[r2SCAN meta-GGA] NiP [Cmc21]: mean Bader effective charge QB of Ni = 0.24 e, mean Bader effective charge QB of P = -0.24 e
[r2SCAN meta-GGA] lanthanum aluminium oxide [P1̄]: mean Bader effective charge QB of La = 2.20 e, mean Bader effective charge QB of Al = 2.55 e, mean Bader effective charge QB of O = -1.58 e
[r2SCAN+U+rVV10] K₃Na₈Fe(NO₃)₂(SO₄)₆·6H₂O [R3̄]: mean Bader effective charge QB of O = -1.27 e
[r2SCAN+U+rVV10] Sr2VCl6 [P21/c]: mean Bader effective charge QB of Sr = 1.64 e, mean Bader effective charge QB of V = 1.43 e, mean Bader effective charge QB of Cl = -0.79 e
[r2SCAN meta-GGA] Ga₄AgNi₃La₂ [P4̄m2]: mean Bader effective charge QB of La = 1.53 e, mean Bader effective charge QB of Ni = -0.63 e, mean Bader effective charge QB of Ag = -0.57 e, mean Bader effective charge QB of Ga = -0.15 e
[r2SCAN+U+rVV10] Mo2OCl8 [C2/m]: mean Bader effective charge QB of Mo = 2.24 e, mean Bader effective charge QB of O = -0.90 e, mean Bader effective charge QB of Cl = -0.45 e
[r2SCAN+U] Tl2MgNp3O12 [P-1]: mean Bader effective charge QB of Tl = 0.85 e, mean Bader effective charge QB of Mg = 1.78 e, mean Bader effective charge QB of Np = 2.95 e, mean Bader effective charge QB of O = -1.03 e
[r2SCAN+U+rVV10] alpha-chromium(III) oxyhydroxide [R3m]: mean Bader effective charge QB of Cr = 1.87 e, mean Bader effective charge QB of O = -1.27 e, mean Bader effective charge QB of H = 0.66 e
[r2SCAN+rVV10] C₁₀H₁₄CoN₂O₁₀P₂ [P2₁/c]: mean Bader effective charge QB of N = -0.74 e, mean Bader effective charge QB of H = 0.35 e, mean Bader effective charge QB of Co = 1.44 e, mean Bader effective charge QB of C = 0.06 e, mean Bader effective charge QB of P = 3.73 e, mean Bader effective charge QB of O = -1.30 e
[r2SCAN+rVV10] C₅H₅N₃O [P2₁/c]: mean Bader effective charge QB of C = 0.77 e, mean Bader effective charge QB of H = 0.26 e, mean Bader effective charge QB of O = -1.25 e, mean Bader effective charge QB of N = -1.30 e
[r2SCAN+rVV10] PdBa₄P₂ [I4̄2d]: mean Bader effective charge QB of Ba = 1.25 e, mean Bader effective charge QB of Pd = -1.31 e, mean Bader effective charge QB of P = -1.84 e
[r2SCAN meta-GGA] Ru₂MnV [Fm3̄m]: mean Bader effective charge QB of V = 1.16 e, mean Bader effective charge QB of Mn = 0.67 e, mean Bader effective charge QB of Ru = -0.92 e
[r2SCAN meta-GGA] InCuSiS₄ [I4̄]: mean Bader effective charge QB of Cu = 0.55 e, mean Bader effective charge QB of In = 1.35 e, mean Bader effective charge QB of Si = 2.67 e, mean Bader effective charge QB of S = -1.14 e
[r2SCAN meta-GGA] PdCaP [I4₁md]: mean Bader effective charge QB of Ca = 1.45 e, mean Bader effective charge QB of Pd = -0.59 e, mean Bader effective charge QB of P = -0.85 e
[r2SCAN meta-GGA] RhPt2B [Cm]: mean Bader effective charge QB of Rh = 0.04 e, mean Bader effective charge QB of Pt = -0.26 e, mean Bader effective charge QB of B = 0.48 e
[r2SCAN meta-GGA] Co₂LaSbN [Cmcm]: mean Bader effective charge QB of La = 1.67 e, mean Bader effective charge QB of Co = 0.12 e, mean Bader effective charge QB of Sb = -0.44 e, mean Bader effective charge QB of N = -1.48 e